Calculated properties

gas-phase reaction AlMe2(StBu) → AlMe2(SH) + Me2C=CH2 by transition-state theory on PBE0-D3(BJ) (remark: not checked against measurements) → log10 of the HPL rate constant k∞ in s⁻¹ at 400 °C -2.4
hydroxylated α-Al2O3(0001), with 15.3 bridging OH per nm², N atom (in a molecule with no bond to the surface; bonded to 2 C and Mo; one of 2 alike) of intact adsorbed Mo(NtBu)2(NMe2)2, coverage 0.73 per nm² by HSE06 ΔSCF on r2SCAN+rVV10 geometries (remark: not checked against measurements) → core-level N 1s binding-energy shift relative to N bonded to 2 C and Mo in gaseous Mo(NtBu)2(NMe2)2 -0.68 eV
α-cristobalite SiO2(101) with 4.9 single silanols per nm², band of the bend of OH bonded to Ga and Hf (mixed with the Hf-O stretch of O bonded to Ga and Hf; Hf-O stretch of OH bonded to Hf; one mode per cell) at the reacting site after the step Hf-O-H* + GaMe3 → Hf-O-GaMe2* + CH4 (earlier: HfCl4 binds at O-H and loses Cl as HCl, then H2O replaces the grafted group's Cl with OH, releasing HCl (three times)), 1.6 nm² cell by DFT (PBEsol) (remark: such values missed their lab check in r2SCAN+rVV10; the product may have lower forms) → harmonic vibrational frequency 633 cm^-1
lone Nb adatom at a step of Au(100) whose edge runs along a close-packed row by RPBE (remark: the same calculation in r2SCAN+rVV10 missed its lab check on metal adatoms; the adatom is metastable, as it's lower once it enters or rearranges the surface) → E_ads(step foot) relative to the gas-phase atom (negative = exothermic) -4.253 eV
amorphous phase of In-Ga-Zn-O with 5:1:3 cation stoichiometry, O atom (bonded to 3 In; 3.98 Å from the defect) at an O vacancy holding one H (charge -1; as H on metal; the missing O was bonded to 2 In, 1 Ga and 1 Zn; nearest metals Ga at 1.8 Å, In at 2.1 Å, In at 2.2 Å, Zn at 2.2 Å and In at 3.5 Å) by r2SCAN meta-GGA (remark: not checked against measurements; a learned potential made the glass; it may ionize in a larger cell; metals trap two of the electrons, and in HSE06 such forms are almost never as stable as charge +1; without the cell's charged background, about 0.2 eV higher per unit of positive charge; with the core hole its sign may differ) → O 1s binding energy shift without final-state effects, relative to the O average in the defect-free film -0.90 eV, change in the atom's initial-state O 1s binding energy on introducing the defect -0.09 eV
amorphous GaZnO_x (Ga/Zn = 1/5), O atom (bonded to 1 Ga and 3 Zn; 2.80 Å from the defect) at an O vacancy holding two H (charge 0; as two H on metals; the missing O was bonded to 1 Ga and 3 Zn; nearest metals Ga at 1.6 Å, Zn at 2.1 Å, Zn at 2.2 Å, Zn at 3.0 Å and Zn at 3.5 Å) by r2SCAN meta-GGA (remark: such values missed their lab check; a learned potential made the glass; includes a lasting rearrangement of the glass) → C_Q(¹⁷O) 2.03 MHz, asymmetry parameter of the nuclear quadrupole interaction 0.36
gaseous Mn(OH)(acac), name: (acetylacetonato)(hydroxo)manganese by binary-encounter-Bethe (BEB) theory on Hartree-Fock orbitals with an ωB97M-V threshold (remark: not checked against measurements) → total ionisation cross section σ_ion for 70 eV electrons 17.6 Å², total ionisation cross section σ_ion for 100 eV electrons 17.9 Å², total ionisation cross section σ_ion for 200 eV electrons 15.2 Å², total ionisation cross section σ_ion for 500 eV electrons 9.49 Å², total ionisation cross section σ_ion for 1000 eV electrons 5.90 Å²
Si-doped 2H-MoSe2 (P63/mmc) with 2.08% of Se sites substituted (6.7×10²⁰ cm⁻³), ordered uncharged dopants in a bulk layered crystal, r2SCAN+rVV10-optimized lattice of the undoped material, spin-orbit effects ignored by LAK on r2SCAN+rVV10 geometries (remark: not checked against measurements) → energy of the conduction-band valley at fractional position 0.25 along the K→H line relative to the conduction-band minimum, undoped host 0.172 eV, change in the conduction valley energy at 0.25 of the K→H path relative to the band edge due to doping -0.017 eV, Ev − Ev,K (undoped host) 0.315 eV, change on doping in the depth of the valence valley at K below the valence band edge -0.109 eV
one calcium atom on an unsupported 1T-PtSe2 monolayer with two selenium vacancies, one on each side, at the closest possible distance by rev-vdW-DF2 on r2SCAN+rVV10 geometries (remark: not checked against measurements; leaving the opening costs more) → penetration barrier through the sheet from the landing site 1.35 eV
interstitial B at the IrAl(110)/O-terminated α-quartz SiO2(0001) interface, lowest-energy interstitial site, 1 solute per 1.27 nm², 10:6 surface-cell coincidence, twist 0°, SiO2 strain 1.4% and -0.6% by r2SCAN meta-GGA (remark: not checked against measurements; an idealized interface, with no sites tried inside the SiO2; the partner has distorted; the host has moments that may be an artifact) → interstitial segregation energy with respect to bulk IrAl (negative if segregation is exothermic) -5.89 eV
antiferrodistortive strontium titanate, Cd on the Ti site (Cd_Ti), net magnetization 0 μB (q = 0), 1 μB (q = -1) by HISS (remark: one charge is never the lowest (negative U); one vibration describes it poorly; depends on the cell's size; may include a distortion of the host itself; from an extrapolated curve; such barriers missed their lab check, and real ones can be far lower) → electron capture barrier from Marcus theory (initial charge state 0) 0.17 eV, hole capture barrier Eb (classical, CCD, initial charge state q = -1) 0.26 eV, Marcus barrier height for hole trapping at the defect with charge -1 0.27 eV
P-doped InGaZnO4 (R3m, 11.1% of Zn sites substituted, 1.4×10²¹ cm⁻³), Ga and Zn ordered into separate layers, periodic C1h impurity centers in the neutral charge state, lattice vectors from r2SCAN before doping, SOC off by TASK on r2SCAN geometries (remark: not checked against measurements; the host is distorted throughout the cell; another form is close in energy, and other methods may prefer it; the valence band edge is ill-defined) → theoretical mean energy of the second-lowest impurity band in the gap above the valence band edge 1.36 eV, theoretical bottom of the second-lowest impurity band in the gap above the valence band edge 1.20 eV, theoretical top of the second-lowest impurity-state band lying in the gap relative to the valence band maximum 1.41 eV, filling of the second-lowest impurity band in the gap 100 %, fraction on the phosphorus atom of the second-lowest impurity band in the gap 32 %, P-neighbor fraction of the second-lowest IB in the gap 50 %
diffusion of Sn along the Mo(110)–TiN(111) coincidence boundary, TiN being Ti-terminated, 14:13 lattice match, 0.8° rotation, strains of 0.2% and -2.7% in TiN by RPBE (remark: the same calculation in r2SCAN missed its lab check; an idealized interface) → migration energy of the Sn–vacancy pair on Mo sites along [-111] 1.71 eV, migration energy of the Sn–vacancy pair on Mo sites along [1-12] 1.71 eV
a single Pt adatom on Ni(100) by transition-state theory on r2SCAN+rVV10 with RPBE's prefactor (remark: this method missed its lab check on barriers; the prefactor is assumed, and may be tenfold off) → exchange frequency per pathway with a surface atom at 25 °C 4.1e-08 s⁻¹, exchange frequency per pathway with a surface atom at 100 °C 0.00038 s⁻¹, exchange frequency per pathway with a surface atom at 250 °C 13 s⁻¹, exchange frequency per pathway with a surface atom at 400 °C 4100 s⁻¹
bare W(110), N atom (bonded to 2 C and Si, and to W of the surface) of intact adsorbed trimethyl(pyrrolidino)silane, coverage 0.88 per nm² by RPBE ΔSCF on r2SCAN+rVV10 geometries (remark: not checked against measurements) → core-level N 1s binding-energy shift (relative to N bonded to 2 C and Si in gaseous SiMe3(NC4H8), after adding the adsorbate-free surface's work function) 0.73 eV
interstitial Na in amorphous Ti47N33O20, largest-void insertion with ionic relaxation, mean of the per-site values by RPBE on r2SCAN geometries (remark: not checked against measurements; a learned potential made the glass) → heat of solution relative to bulk Na 0.82 eV
triniobium aluminide (Nb3Al) in Pm-3n, site-exchange disorder, S_LRO = 0.00, versus 1 for the ordered crystal and 0 for random site occupancy, static ions, orientational average by PBEsol + Kubo-Greenwood (remark: not checked against measurements) → residual (zero-temperature) resistivity 110 uOhm cm
Si2N2O/Si(001) stack, O atom (bonded to 3 Si at 1.77 to 1.87 Å; 0.7 Å from the defect's centre; 3.2 Å into the amorphous Si2N2O from the interface) at an N vacancy (charge +1; 2.7 Å into the amorphous Si2N2O from the interface) in a stack by r2SCAN ΔSCF on HSE06 geometries (remark: atoms' shifts narrowly missed their lab check; one small model of the interface; atoms move off their sites) → O 1s binding energy shift with respect to the same atom without the defect 2.05 eV
oxygen vacancy near the interface between HfO2 and In-terminated InP(001), 0.3 Å into the amorphous HfO2 from interface 1, the upper cation-terminated (001) face of InP against HfO2, at a site bonded to 1 Hf + 2 In by HISS (remark: one site in one model; one charge is only metastable; includes a wider rearrangement of the stack; not converged with the cell's size; a lower structure may be missing; the same calculation in HSE06 missed its lab check) → +2/+1 trap level above the InP valence band edge 2.14 eV
bare Ge(100) in the p(2×2) buckled-dimer reconstruction, C atom (bonded to 3 H and C; 2.1 Å above the adsorbate-free surface's top heavy atom; one of 2 alike) of intact adsorbed AlEt3, areal coverage of 0.78 per square nanometer by r2SCAN ΔSCF on r2SCAN+rVV10 geometries (remark: not checked against measurements; at best metastable, as a reacted form is lower) → C 1s binding energy shift relative to C bonded to 3 H and C in gas-phase AlEt3 -1.41 eV, initial-state term of the C 1s core-level shift versus C with 3 H and C neighbours in AlEt3 vapour 0.66 eV, carbon 1s shift, final-state (screening) part, relative to C bonded to 3 H and C in gaseous triethylaluminum -2.07 eV
hydroxylated wurtzite ZnO(10-10), with 3.0 terminal OH, 3.0 bridging OH and 3.0 H2O per nm², C atom (in C5HF6O2; bonded to 3 F and C; one of 2 alike) of reacted hexafluoroacetylacetone (enol) (split into C5HF6O2 (on Zn) and H (on O)), coverage 0.75 per nm² by HSE06 ΔSCF on r2SCAN+rVV10 geometries (remark: its lab check passed, but had no case like this; other products may be lower) → C 1s binding energy (referenced to the vacuum level of the adsorbate-free surface, calibrated to one measured line) 297.66 eV
cleavage of SiH3CH3* into SiH2CH3* and H* on CsCl-structured RuSi(110) with Ru/Si termination and 7.2 preadsorbed Cl per nm², surface cell area 0.97 nm² by harmonic transition-state theory on RPBE//rev-vdW-DF2 (remark: the layer rearranges into a higher form than its reference, and a lower one may exist; the surface itself rearranges; the reactant is unbound in this method, so this means little) → log10 k_fwd (s⁻¹) at 200 °C 8.7, log10 k_fwd (s⁻¹) at 300 °C 9.5, log10 k_fwd (s⁻¹) at 400 °C 10.1
amorphous In2O3, O atom (bonded to 3 In; 3.37 Å from the defect) at interstitial H (charge -1; as a hydroxyl; nearest metals In at 2.6 Å, In at 2.7 Å, In at 2.7 Å, In at 2.7 Å and In at 2.9 Å) by r2SCAN meta-GGA (remark: not checked against measurements; a learned potential made the glass; it may ionize in a larger cell; metals trap two of the electrons, and in HSE06 such forms are almost never as stable as charge +1; without the cell's charged background, about 0.2 eV higher per unit of positive charge; with the core hole its sign may differ) → O 1s binding energy shift without final-state effects, relative to the O average in the defect-free film -0.27 eV, change in the atom's initial-state O 1s binding energy on introducing the defect -0.02 eV
NbC in Fm-3m, Mn migration by the vacancy mechanism, on C's site, paired with a vacancy of C by optB86b-vdW on r2SCAN geometries (remark: not checked against measurements) → Eb(solute–vacancy), with Eb > 0 for attraction 0.10 eV
Si-N bond breaking in silicon nitride (modeled by the cluster Si(OH)2F-NHSiH3) by an aqueous F⁻/NH4⁺ etchant, associative route in 1 M pre-associated etchant with 3 extra explicit solvent waters by r2SCAN-D4/SMD//B3LYP-D4 (remark: this method missed its lab check; the change with temperature is unreliable; ωB97M-V's Si-N barriers are far below those from measured etch rates) → lg(k/s⁻¹) per bond from Eyring theory at 80 °C and c(preassociated etchant) = 1 mol/L 8.1
o-hafnium oxide in Pca21, Al on the Hf site adjacent to N on the O site (Al_Hf–N_O), charge -1, spin 1/2, on the O site with 3 Hf at a mean 2.10 Å, about C1 symmetry, nucleus: Al with 5 O at 1.92 to 2.09 Å and 1 N at 1.97 Å, part of the defect, 1.97 Å from the atom with the most spin by PBEsol on HSE06 geometries (remark: the electron may be partly the host's own) → ²⁷Al quadrupolar coupling constant -6.63 MHz, site spin magnetisation (Voronoi-cell integration) -0.003 electrons
a single Ta adatom on Rh(111) under 3% of biaxial compression by transition-state theory on PBEsol (remark: not checked against measurements) → surface-diffusion hop rate per path, lowest-barrier direction, 25 °C 4.3e+06 s⁻¹, surface-diffusion hop rate per path, lowest-barrier direction, 100 °C 6.1e+07 s⁻¹, surface-diffusion hop rate per path, lowest-barrier direction, 250 °C 1.3e+09 s⁻¹, surface-diffusion hop rate per path, lowest-barrier direction, 400 °C 6.8e+09 s⁻¹
bare (0001)-oriented Ru, band of the symmetric W-F stretch of F bonded to W (one mode per cell) at the reacting site before the step WF4* → WF3* + F* (earlier: WF6 dissociates at its bond to F, then the fragment gives F to the face), cell area 1.0 nm² by DFT (PBEsol) (remark: such values missed their lab check in r2SCAN+rVV10) → harmonic vibrational frequency 686 cm^-1
c-[CCCHCHCH]* → CCHCHCHC* on Ir(100) by rev-vdW-DF2 (remark: not checked against measurements) → ΔE of reaction with adsorbates at infinite separation -0.36 eV
Si_2Ge≡Ge• dangling bond with added F, near the SiO2/relaxed Si0.5Ge0.5(001) interface, at a depth of 0.5 Å in the Si0.5Ge0.5 from interface 2 by HISS (remark: one site in one model; the site was built around H, so may be tight; a lower structure may be missing; not checked against measurements) → reaction energy ΔE of passivation by atom exchange with F2 molecules, for a Fermi level in the middle of the Si0.5Ge0.5 band gap (ΔE < 0 if exothermic) -4.09 eV, ΔEr of passivation by HF releasing 1/2 H2 (ΔEr < 0 exothermic), EF = midgap of Si0.5Ge0.5 -1.05 eV
*Ti(CH3)Cl3 → *TiCl3 + *CH3 on the Al-terminated (110) facet of Al3Ti by RPBE//rev-vdW-DF2 (remark: the program warned about an electronic state) → activation energy from the adsorbed reactant 0.53 eV, transition-state energy relative to the gas-phase reactant -0.39 eV
amorphous In-Ga-Zn oxide (In:Ga:Zn = 1:4:1), O atom (bonded to 1 Ga and 2 Zn; 3.94 Å from the defect) at an O vacancy holding one H (charge +1; as H on metal; the missing O was bonded to 2 Ga and 1 Zn; nearest metals Ga at 1.9 Å, Ga at 1.9 Å, Zn at 2.3 Å, Zn at 3.6 Å and Zn at 3.7 Å) by HSE06 on r2SCAN geometries (remark: such values missed their lab check; a learned potential made the glass) → C_Q(¹⁷O) 3.21 MHz